We ran r2SCAN meta-GGA on TmRuGe [Pnma] and found that its average net Bader charge per Tm atom is 1.56 e, its average net Bader charge per Ru atom is -1.03 e and its average net Bader charge per Ge atom is -0.53 e.